Simulation summary

the (101) Fe<sub>4</sub>CoGa surface [No. 123] (d<sub>slab</sub> = 10.8 Å) was studied in HSE12s, where its calculated band gap E<sub>g</sub> equals 0.0 eV.

Within HSE, Li<sub>14</sub>Cu<sub>2</sub>O<sub>9</sub> [No. 147] (remark: doubtful) is found to have a calculated band gap E<sub>g</sub> of 2.5 eV.

Within r2SCAN-L, Sc<sub>2</sub>Nb<sub>2</sub>BiAs [No. 63] is found to have a calculated band gap E<sub>g</sub> of 0.0 eV.

Within HSE, a (010)-oriented slab of Ni<sub>3</sub>AsS (around 13 Å in thickness, indices relative to the ordered structure's axes, outermost S exchanged for O) is found to have a calculated band gap E<sub>g</sub> of 0.0 eV.

Within HSE, Pt2NiPdAu2Ga2 [P4mm] is found to have a calculated band gap E<sub>g</sub> of 0.0 eV.

BaLaAl<sub>2</sub>Ge<sub>2</sub> [No. 164] was studied in MS-PBEl, where its calculated band gap E<sub>g</sub> equals 0.0 eV.

the (10-10) BaCu<sub>2</sub>Al surface [No. 166] (d<sub>slab</sub> = 3.7 Å) was studied in HSE, where its calculated band gap E<sub>g</sub> equals 0.0 eV.

Within GGA-PBEsol, the (001) Hf<sub>2</sub>TiC<sub>2</sub> surface [No. 12] (d<sub>slab</sub> = 11.7 Å) is found to have a calculated band gap E<sub>g</sub> of 0.0 eV.

the (101) BaMg<sub>2</sub>Bi<sub>2</sub> surface [No. 139] (d<sub>slab</sub> = 4.4 Å) was studied in HSE, where its calculated band gap E<sub>g</sub> equals 1.1 eV.

Within r2SCAN+rVV10, the (110) surface of RuRh2NiAl4 [P4mm] (8.4 Å film) is found to have a calculated band gap E<sub>g</sub> of 0.0 eV.

Within mTASK, the (110) surface of Zr2Pd2AlSb [I-42d] (8.8 Å film) is found to have a calculated band gap E<sub>g</sub> of 0.0 eV.

the (10-10) AgCrTe<sub>2</sub> surface [No. 166] (d<sub>slab</sub> = 5.7 Å) was studied in r²SCAN, where its calculated band gap E<sub>g</sub> equals 0.0 eV.